Computed values

Within HSE06 on r2SCAN geometries, a Zn atom (bonded to 4 O; 3.97 Å from the defect) at an O vacancy holding two H (charge +2; as one H on metal and a hydroxyl; the missing O was bonded to 1 In, 1 Ga and 1 Zn; nearest metals Zn at 1.9 Å, Ga at 2.0 Å, In at 2.5 Å, Ga at 2.7 Å and Ga at 3.1 Å) in amorphous InGaZnO4 (remark: such values missed their lab check; a learned potential made the glass) is found to have a C_Q (e²qQ/h) of ⁶⁷Zn of 30.3 MHz.